Simulation summary

DyFe2PaO8 (No. 119) / r²SCAN+U shifted to the HSE06 gap (remark: 4f levels left out) / theoretical absorption onset energy minus bandgap 0.31 eV / optical absorption edge at 10 μm⁻¹ (direct transitions only) 2.00 eV / α_direct at λ = 589 nm 18 per μm / maximum theoretical PV efficiency for a 0.5-micrometer-thick absorber (direct absorption only) 21.1 %
TlIn2NpO8 (No. 65) / r²SCAN shifted to the HSE06 gap / theoretical absorption onset energy minus bandgap 0.28 eV / optical absorption edge at 10 μm⁻¹ (direct transitions only) 3.78 eV / α_direct at λ = 589 nm 0.00 per μm / maximum theoretical PV efficiency for a 0.5-micrometer-thick absorber (direct absorption only) 5.0 %